{"formula": "rock salt CsCl", "xc": "GGA-PBEsol", "bulk modulus [GPa]": 15, "expt.": "CsCl (phase not stated): bulk modulus = 18.2 GPa (adiabatic)"}
{"formula": "ScInGaN3", "sg": "P3m1", "xc": "GGA-PBEsol", "lowest optical phonon at the zone centre (negative if imaginary) [cm⁻¹]": 110.9, "mean electronic relative permittivity": 9.398, "long-wavelength refractive index (mean over directions)": 3.066}
{"formula": "LiBaAs", "sg": "P-6m2", "case": "at 0.5 GPa", "xc": "GW (G0W0 from PBE)", "computed smallest direct gap [eV]": 1.126}
{"formula": "HfRhCoAl", "sg": "P4mm", "xc": "GGA-PBEsol", "bulk modulus [GPa]": 190}